1. CsNaSb (space group I4/mmm, #139), As incorporated on the Sb sublattice, 1 in 10: DFT (LDA) (remark: doubtful: it includes the strain energy of another functional's geometry) energy of substitution 0.15 eV
2. orthorhombic CaZrO3 (space group Pnma, #62), Sr incorporated on the Zr sublattice, 1 in 8: SOGGA11 (remark: doubtful: it includes the strain energy of another functional's geometry) energy of substitution 8.61 eV
3. ordered Cs0.5K0.5NaTe (space group P4mm, #99), As incorporated on the Te sublattice (site 2 of 2), 1 in 8: DFT-r2SCAN energy of substitution 2.80 eV
4. V2IrCoGe2 (space group Pm, #6), Pd incorporated on the Ir sublattice (site 3 of 4), 1 in 8: DFT (LDA) (remark: doubtful: it includes the strain energy of another functional's geometry) energy of substitution 0.65 eV
5. Y6MoO12 (space group R-3), Ti substituting for Y, 1 in 12: WC (remark: doubtful: it includes the strain energy of another functional's geometry) energy of substitution 1.48 eV
6. stannite-type Cu2ZnSiTe4, In incorporated on the Cu sublattice, 1 in 8: DFT-PBEsol (remark: doubtful) energy of substitution 1.30 eV
7. Rb2IrO2F4 (space group C2/m, #12), Se incorporated on the O sublattice, 1 in 8: DFT-PBEsol energy of substitution 2.36 eV
8. BaAuCu (space group P-6m2, #187), Ag incorporated on the Au sublattice, 1 in 8: r2SCAN+SOC (remark: doubtful: it includes the strain energy of another functional's geometry) energy of substitution 1.02 eV
9. Ta7NbC4 (space group P3m1), Ge substituting for C (site 4 of 4), 1 in 16: SOGGA (remark: doubtful: it includes the strain energy of another functional's geometry) energy of substitution 4.95 eV
10. Mg2SiO4 (space group Cmc2_1, #36), Ca incorporated on the Mg sublattice (4-fold site), 1 in 12: PET-OMat-S+D3(BJ) (machine-learned potential) energy of substitution -0.36 eV
11. AgHg2GaSe4 (space group I-42m), In substituting for Hg, 1 in 8: revTPSS (remark: doubtful: it includes the strain energy of another functional's geometry) energy of substitution -0.30 eV
12. InSb-IV (space group Cmcm, #63), Y incorporated on the In sublattice (site 1 of 2), 1 in 12: rMS-RPBEl (remark: doubtful: it includes the strain energy of another functional's geometry) energy of substitution -1.84 eV
13. Si (space group Ia-3, #206), substitutional vanadium, 1 in 64: DFT-PBEsol (remark: doubtful) energy of substitution 1.33 eV
14. L12 MnPt3, Li incorporated on the Mn sublattice, 1 in 8: TM (remark: doubtful: it includes the strain energy of another functional's geometry) energy of substitution 0.16 eV
15. Mg2Pd8Zn (space group Cmmm, #65), Li incorporated on the Mg sublattice, 1 in 6: DFT-HSE06 energy of substitution 1.20 eV
16. Pt (space group I4/mmm), Au substituting for Pt, 1 in 32: rMS-RPBEl (remark: doubtful: it includes the strain energy of another functional's geometry) energy of substitution 0.44 eV